Calculated properties

Q: What does r2SCAN ΔSCF give for the v(O)–Hf(Zr) complex in monoclinic zirconia (charge 0, on the O site with 4 Zr at 2.15 to 2.27 Å, atom: Zr with 6 O at 2.05 to 2.26 Å, 2.2 Å from the defect) (remark: such values missed their lab check, which had only other elements)?
A: The Zr 3d core-electron binding energy shift (ΔCEBE) relative to the pristine lattice is -0.98 eV, the initial-state component of the zirconium 3d XPS chemical shift, referenced to the defect-free host is -0.43 eV and the core-hole screening component of the zirconium 3d XPS chemical shift vs. the defect-free crystal is -0.55 eV.

Q: What does HSE06 ΔSCF give for a Zr atom (bonded to 6 O at 1.94 to 2.32 Å; 3.5 Å from the defect's centre; 1.3 Å into the amorphous ZrO2 from the interface) at interstitial H (charge +1; 4.6 Å into the amorphous ZrO2 from the interface) in a stack of amorphous ZrO2 on amorphous SiO2 (remark: atoms' shifts narrowly missed their lab check; one small model of the interface)?
A: The Zr 3d core-level shift (CLS) referenced to the same atom in the defect-free cell is 0.25 eV.

Task: estimate the PBEsol ΔSCF on r2SCAN geometries result for the O(i)–Zr(La) complex in hexagonal lanthanum oxide (charge -1, atom: Zr with 5 O at 1.94 to 2.24 Å, part of the defect) (remark: such values missed their lab check, which had only other elements).
Answer: ΔE_B(Zr 3d) relative to Zr_La (q = +1) -0.79 eV

Task: estimate the r2SCAN ΔSCF on HSE06 geometries result for a Zr atom (bonded to 6 O at 1.99 to 2.61 Å and 1 Cl at 3.13 Å; bonded to the added Cl; 1.5 Å into the orthorhombic Hf0.5Zr0.5O2 from the interface) at an O vacancy with added Cl (charge +3; 0.5 Å into the amorphous SiO2 from the interface) in a stack of orthorhombic Hf0.5Zr0.5O2(100) on amorphous SiO2 (remark: atoms' shifts narrowly missed their lab check; one small model of the interface; the alloy is an ordered stand-in).
Answer: Zr 3d core-level shift (CLS) referenced to the same atom in the defect-free cell 0.67 eV